Calculated properties

According to PBEsol, Li4K2PSb in Pmm2, orthorhombic has an energy of formation of -0.55 eV/atom.
At the PBEsol level, Ba5Ga in P4/mmm shows an energy of formation of -0.11 eV/atom.
At the PBEsol level, vanadium platinum carbide (V2PtC) in R3m, rhombohedral shows a volume of 11.5 Å³/atom.
At the PET-OMat-S (machine-learned potential) level, Fe9Zn2Cd intermetallic in Cmmm, orthorhombic shows an energy of formation of 0.14 eV/atom.